First-principles data

Calculations on Co2Lu2Mg3Y2 in C2/m (C2/m order with 42% unlike pairs) with HISS (remark: doubtful: it includes the strain energy of another functional's geometry) yield an energy relative to the P2/m order of -5.058 meV/atom.
Calculations on ordered Au2Sn0.5Ge0.5Sb in Imma (Imma order with 62% unlike pairs) with HSE06 (remark: doubtful: it includes the strain energy of another functional's geometry) yield an energy relative to the P2/m order of 1.753 meV/atom.
Calculations on Cd2SrTe4Y in Cmmm with MACE-MPA-0 (machine-learned potential) yield an energy relative to the P2/m order of -47.36 meV/atom.
Calculations on AgScSe4Sn2 in P1 with BLYP (remark: doubtful: it includes the strain energy of another functional's geometry) yield an energy relative to the P2/m order of -33.20 meV/atom.
Calculations on InSbSe4 in P-1 with HSE06+D3(BJ) (remark: doubtful: it includes the strain energy of another functional's geometry) yield an energy relative to the P2/m order of -38.23 meV/atom.
With PBEsol, we obtain for Ba2SrCdTe4 in Cmmm an energy relative to the P2/m order of 43.97 meV/atom.
With optB88-vdW, we obtain for Sc3AlN4 in P21/m an energy relative to the P2/m order of -21.99 meV/atom.
Calculations on CaCs2O4Sn in P-1 (P-1 order) with HSE06 yield an energy relative to the P2/m order of -17.35 meV/atom.
With HSEsol, we obtain for HgPbSe4Sn2 in Cmmm (remark: doubtful: it includes the strain energy of another functional's geometry) an energy relative to the P2/m order of -6.366 meV/atom.
With HSE12s, we obtain for CdPbSe4Sn2 in Imma (remark: doubtful: it includes the strain energy of another functional's geometry) an energy relative to the P2/m order of -0.058 meV/atom.
With PBEsol, we obtain for BaSrCdLaTe4 in Imma (Imma order with 50% unlike pairs) an energy relative to the P2/m order of 1.491 meV/atom.
With AM05, we obtain for CdMgNSc in P21/m (Pm order with 56% unlike pairs) (remark: doubtful: it includes the strain energy of another functional's geometry) an energy relative to the P2/m order of 0.955 meV/atom.
With PBEsol+D3(BJ), we obtain for ordered GaSe0.5S0.5 in P21/m (remark: doubtful: it includes the strain energy of another functional's geometry) an energy relative to the P2/m order of 3.503 meV/atom.
Calculations on AuClI2Rb4 in Cmmm with r2SCAN yield an energy relative to the P2/m order of 16.54 meV/atom.
With HSE03+SOC, we obtain for PtS4Zr in P-1 (remark: doubtful: it includes the strain energy of another functional's geometry) an energy relative to the P2/m order of -41.94 meV/atom.
Calculations on ordered Li0.5Na0.5BiTe2 in Imma (Imma order with 62% unlike pairs) with SOGGA (remark: doubtful: it includes the strain energy of another functional's geometry) yield an energy relative to the P2/m order of 56.02 meV/atom.
With optPBE-vdW, we obtain for SbSe4Te in C2/c (remark: doubtful: it includes the strain energy of another functional's geometry) an energy relative to the P2/m order of 0.566 meV/atom.
With LDA, we obtain for MgPbSn2Te4 in Imma (Imma order with 62% unlike pairs) (remark: doubtful: it includes the strain energy of another functional's geometry) an energy relative to the P2/m order of 0.962 meV/atom.
With BEEF-vdW, we obtain for Y4AuAsSe2 in P-1 (remark: doubtful: it includes the strain energy of another functional's geometry) an energy relative to the P2/m order of -7.960 meV/atom.
With PBEsol, we obtain for Cs2CdPbO4 in P1 an energy relative to the P2/m order of 7.047 meV/atom.
With HSE06, we obtain for Mg2ZrTaN4 in Imma (Imma order with 62% unlike pairs) (remark: doubtful: it includes the strain energy of another functional's geometry) an energy relative to the P2/m order of 16.87 meV/atom.
With PBEsol+D3(BJ), we obtain for Li2CdPbO4 in Imma (Imma order with 62% unlike pairs) (remark: doubtful: it includes the strain energy of another functional's geometry) an energy relative to the P2/m order of 94.24 meV/atom.
With r2SCAN, we obtain for Ca2AgSbS4 in Cmmm an energy relative to the P2/m order of -76.39 meV/atom.
Calculations on Fe2GeMnSi in Pmm2 with HSE06 (remark: doubtful: it includes the strain energy of another functional's geometry) yield an energy relative to the P2/m order of -2.080 meV/atom.
With RPA@r²SCAN, we obtain for Ca2InLaS4 in Cmmm an energy relative to the P2/m order of -14.09 meV/atom.
Calculations on CaPbSn2Te4 in Cmmm with HSE06 yield an energy relative to the P2/m order of -9.016 meV/atom.
With PET-OMat-S (machine-learned potential), we obtain for ordered Sr0.5Ca0.5PbTe2 in Cmmm an energy relative to the P2/m order of -24.18 meV/atom.
With PET-MAD-S 1.6 (machine-learned potential), we obtain for La4PtS2Se in Cmmm an energy relative to the P2/m order of -7.435 meV/atom.
With MS-PBEl, we obtain for ordered Y2Si0.5Ge0.5Te in Imma (Imma order with 62% unlike pairs) (remark: doubtful: it includes the strain energy of another functional's geometry) an energy relative to the P2/m order of 48.57 meV/atom.
Calculations on BiGeSe2Y4 in Cmmm with PET-OMAD-S (machine-learned potential) yield an energy relative to the P2/m order of -19.32 meV/atom.
Calculations on C4NbW2Zr in Imma (Imma order with 62% unlike pairs) with r²SCAN+rVV10+SOC (remark: doubtful: it includes the strain energy of another functional's geometry) yield an energy relative to the P2/m order of 56.94 meV/atom.
With vdW-DF-C09, we obtain for GeLa4P2Se in Imma (remark: doubtful: it includes the strain energy of another functional's geometry) an energy relative to the P2/m order of -0.093 meV/atom.